Computed values

| crystal | space group | system | theory | lowest optical phonon frequency at Γ (imaginary shown as negative) [cm⁻¹] |
|---|---|---|---|---|
| hcp Cd | P63/mmc | -2% biaxial strain in the (0001) plane | MACE-MPA-0 (machine-learned potential) | 29.75 |
| NbSiC2 | P63mc | - | DFT-PBEsol | 83.71 |
| SnGeTe₂ | No. 8 | - | revPBE | 60.28 |
| NbGa₃ | No. 139 | pressurized to 15 GPa | DFT-PBE | 110.5 |